PBE run on tetragonal iron digermanide [No. 123] finished: lowest optical phonon at the zone centre (negative if imaginary) = 106.6 cm⁻¹
PBEsol run on tetragonal TiWRu2 intermetallic [No. 123] (remark: without LO-TO splitting) finished: highest zone-center phonon frequency = 271 cm⁻¹